DFT results

* insertion channel of the gas-phase SiHCl + WOF4 reaction leading to WO(SiHClF)F3: ωB97X-D3(BJ) r_W–F (broken bond, product geometry) 3.51 Å, Mayer bond order of the broken W-F bond in the product 0.00, W-Si distance in the product (new bond) 2.55 Å, Mayer's bond order for the new tungsten-silicon bond in the reaction product 0.88, Si-F distance in the product (new bond) 1.59 Å, Mayer's bond order for the new silicon-fluorine bond in the reaction product 1.14
* Y interstitial in a-TaC, atom relaxed after insertion at the largest voids, unweighted mean over sites: RPBE on r2SCAN geometries (remark: the same calculation in r2SCAN missed its lab check; a learned potential made the glass; the glass settled further at some sites; other atoms move most in some hops; single hops understate the barrier to diffusion) single-hop diffusion barrier, easiest hop 2.42 eV
* monoclinic HfO2, Lu atom occupying a Hf lattice site adjacent to a Sn atom occupying a Hf lattice site, charge +1, spin 1, about C1 symmetry, nucleus: O with 2 Hf at 2.12 to 2.21 Å and 1 Lu at 2.23 Å, with the most spin: HSE p contribution to the site's PAW-sphere spin magnetisation 0.636 electrons
* the gas-phase ligand exchange Ti(CH3CH(CH3)O)4 + BH3 → TiH(CH3CH(CH3)O)3 + BH2OCH(CH3)2: PBE0-D3(BJ)//ωB97X-D3(BJ) (remark: not checked against measurements) enthalpy change from reactants to products at 298 K -8.0 kJ mol⁻¹